Computed values

Mg2Pd5Au5 (C2/m), neutral Pd_Mg center, simulation box of 36 atoms / DFT (PBEsol) / DOS within ~0.4 eV of EF 0.465 states/eV per atom
HfZr2TiSe8 (C2/m) / DFT-LDA / DOS within ~0.4 eV of EF 0.187 states/eV per atom
V3Te2 (Fmmm) / vdW-DF3-opt2 / DOS within ~0.4 eV of EF 0.732 states/eV per atom
V4MoAl (P4/mmm), Tl substituting for Al, 1 in 4 / vdW-DF-C09 / DOS within ~0.4 eV of EF 0.975 states/eV per atom
NbIr3 (Pm-3m) / SCAN / DOS within ~0.4 eV of EF 0.328 states/eV per atom
Hf4Ni3P8 (P-4m2), Se substituting for P (site 3 of 4), 12.5% Se / r2SCAN+rVV10 / DOS within ~0.4 eV of EF 0.370 states/eV per atom
GeSiC (P1), neutral V_Ge center (site 1 of 4), simulation box of 48 atoms / DFT-LDA / DOS within ~0.4 eV of EF 0.141 states/eV per atom
TaW3S5Se3 (Cm), neutral V_S center (site 5 of 5), simulation box of 24 atoms / r2SCAN+SOC / DOS within ~0.4 eV of EF 0.299 states/eV per atom
CoAl7 (P2/m), Ge_Al center (site 2 of 5), doped with 7.14% germanium / WC / DOS within ~0.4 eV of EF 0.441 states/eV per atom
NiCu2Al (I4/mmm), Ge_Al center, doped with 11.1% germanium / HSE06 hybrid DFT / DOS within ~0.4 eV of EF 0.302 states/eV per atom
YbBi2O4Cl (P4/mmm) / optPBE-vdW / DOS within ~0.4 eV of EF 0.609 states/eV per atom
ZrNb2Al4 (I4/mmm) / DFT-LDA / DOS within ~0.4 eV of EF 0.461 states/eV per atom
ScZrP2 (P4/mmm), B_P center (next to 2 Sc and 4 Zr), site fraction 1/16 / DFT (PBEsol) / DOS within ~0.4 eV of EF 0.307 states/eV per atom
BaMoO3 (P6_3/mmc), Sb_Mo center, site fraction 1/8 / DFT (PBEsol) / DOS within ~0.4 eV of EF 0.398 states/eV per atom
Hf3Zr3C2P2 (Cm) / r2SCAN+SOC / DOS within ~0.4 eV of EF 0.378 states/eV per atom
Ge2Si5C (Amm2) / DFT-LDA / DOS within ~0.4 eV of EF 0.108 states/eV per atom